Computed values

When an arsenic atom occupying an oxygen lattice site (As<sub>O</sub>) in beta-Ga<sub>2</sub>O<sub>3</sub> (space group C2/m) (As off-center from the threefold O site adjoining two tetrahedrally coordinated Ga, charge state -1, at 1×10²⁰ defects cm⁻³, excluding scattering by free carriers) is calculated with r2SCAN + T-matrix and Boltzmann transport (remark: this method missed its lab check on dopants that give free carriers), the mean phonon-defect scattering rate from the mass change alone (1.5 THz) is 0.32 ns⁻¹, the mean phonon-defect scattering rate from the mass change alone (2 THz) is 1.4 ns⁻¹, the mean phonon-defect scattering rate from the mass change alone (3 THz) is 14 ns⁻¹, the mean phonon-defect scattering rate from the mass change alone (4 THz) is 20 ns⁻¹ and the mean phonon-defect scattering rate from the mass change alone (6 THz) is 14 ns⁻¹.